DFT results

| formula | space group | theory | result |
|---|---|---|---|
| AlGa<sub>3</sub> | Cm | r²SCAN+rVV10 | maximum directional plasma frequency ω<sub>p</sub>,max 6.21 eV; difference between the maximum and minimum plasma frequencies 4.11 eV |
| Ba2Ga2I | P63/mmc | r²SCAN+rVV10 | maximum directional plasma frequency ω<sub>p</sub>,max 2.35 eV; plasma frequency anisotropy ω<sub>p</sub>,mid/ω<sub>p</sub>,min 2.1 |
| TaPtTe<sub>5</sub> | Cmcm | r²SCAN+rVV10 | maximum directional plasma frequency ω<sub>p</sub>,max 4.22 eV; average basal-plane plasma frequency ω<sub>pl</sub> 3.69 eV |
| Ac3Si3F2 | Cmcm | r²SCAN+rVV10 | maximum directional plasma frequency ω<sub>p</sub>,max 3.31 eV; plasma frequency anisotropy ω<sub>p</sub>,mid/ω<sub>p</sub>,min 3.7 |
| Nb2CCl2 | P-3m1 | r²SCAN+rVV10 | maximum directional plasma frequency ω<sub>p</sub>,max 4.11 eV; average basal-plane plasma frequency ω<sub>pl</sub> 4.11 eV |
| Y2Mg2Ru | I4/mmm | r²SCAN+rVV10 | maximum directional plasma frequency ω<sub>p</sub>,max 5.13 eV; difference between the maximum and minimum plasma frequencies 1.04 eV |
| PtPrSb | P6<sub>3</sub>mc | r²SCAN+rVV10 | maximum directional plasma frequency ω<sub>p</sub>,max 2.54 eV; difference between the maximum and minimum plasma frequencies 0.93 eV |
| HgPt<sub>5</sub>Se | P4/mmm | r²SCAN+rVV10 | maximum directional plasma frequency ω<sub>p</sub>,max 3.51 eV; difference between the maximum and minimum plasma frequencies 0.13 eV |
| La<sub>3</sub>Ge<sub>3</sub>Br<sub>2</sub> | C2/m | r²SCAN+rVV10 | maximum directional plasma frequency ω<sub>p</sub>,max 2.77 eV; plasma frequency anisotropy ω<sub>p</sub>,mid/ω<sub>p</sub>,min 1.8 |
| Ga<sub>3</sub>Hg | R-3m | r²SCAN+rVV10 | maximum directional plasma frequency ω<sub>p</sub>,max 8.66 eV; difference between the maximum and minimum plasma frequencies 1.40 eV |
| Bi<sub>8</sub>Pt<sub>5</sub>I<sub>3</sub> | C2/m | r²SCAN+rVV10 | maximum directional plasma frequency ω<sub>p</sub>,max 3.22 eV; plasma frequency anisotropy ω<sub>p</sub>,mid/ω<sub>p</sub>,min 1.4 |
| Ti<sub>3</sub>AgS<sub>6</sub> | R-3 | r²SCAN+rVV10 | maximum directional plasma frequency ω<sub>p</sub>,max 2.66 eV; difference between the maximum and minimum plasma frequencies 1.40 eV |
| IrPa<sub>3</sub> | I-42m | DFT (r2SCAN) | maximum directional plasma frequency ω<sub>p</sub>,max 2.63 eV; resistivity times electron mean free path along the axis where the product is smallest 13.0 10⁻¹⁶ Ω m²; ρλ along the worst axis 28.0 10⁻¹⁶ Ω m²; Fermi velocity 1.56 10⁵ m/s |
| NiTe | R-3m | r²SCAN+rVV10 | maximum directional plasma frequency ω<sub>p</sub>,max 5.29 eV; average basal-plane plasma frequency ω<sub>pl</sub> 5.29 eV |
| Ti<sub>2</sub>CSb<sub>2</sub> | P-3m1 | r²SCAN+rVV10 | maximum directional plasma frequency ω<sub>p</sub>,max 5.96 eV; average basal-plane plasma frequency ω<sub>pl</sub> 5.96 eV |
| Bi<sub>2</sub>In<sub>2</sub>Cs | I4/mmm | r²SCAN+rVV10 | maximum directional plasma frequency ω<sub>p</sub>,max 4.17 eV; difference between the maximum and minimum plasma frequencies 3.20 eV |
| Ru<sub>4</sub>Y<sub>8</sub>N<sub>3</sub> | P4mm | r²SCAN+rVV10 | maximum directional plasma frequency ω<sub>p</sub>,max 3.15 eV; difference between the maximum and minimum plasma frequencies 2.47 eV |
| ThBC | Cmcm | r²SCAN+rVV10 | maximum directional plasma frequency ω<sub>p</sub>,max 5.04 eV; difference between the maximum and minimum plasma frequencies 1.84 eV |
| La<sub>2</sub>H<sub>5</sub> | I4<sub>1</sub>/amd | r²SCAN+rVV10 | maximum directional plasma frequency ω<sub>p</sub>,max 3.04 eV; difference between the maximum and minimum plasma frequencies 1.16 eV |
| PbPd<sub>2</sub>Lu<sub>2</sub> | P4/mbm | r²SCAN+rVV10 | maximum directional plasma frequency ω<sub>p</sub>,max 5.95 eV; difference between the maximum and minimum plasma frequencies 2.00 eV |
| AlLiH | P4/mmm | r²SCAN+rVV10 | maximum directional plasma frequency ω<sub>p</sub>,max 7.65 eV; difference between the maximum and minimum plasma frequencies 6.13 eV |
| NiMo<sub>2</sub>NbB<sub>3</sub> | Cmcm | r²SCAN+rVV10 | maximum directional plasma frequency ω<sub>p</sub>,max 2.43 eV; plasma frequency anisotropy ω<sub>p</sub>,max/ω<sub>p</sub>,min 1.14 |
| Tl<sub>2</sub>Ca | P6<sub>3</sub>/mmc | r²SCAN+rVV10 | maximum directional plasma frequency ω<sub>p</sub>,max 2.94 eV; difference between the maximum and minimum plasma frequencies 0.51 eV |
| PtPdLi<sub>2</sub> | I4/mmm | r²SCAN+rVV10 | maximum directional plasma frequency ω<sub>p</sub>,max 7.98 eV; difference between the maximum and minimum plasma frequencies 4.92 eV |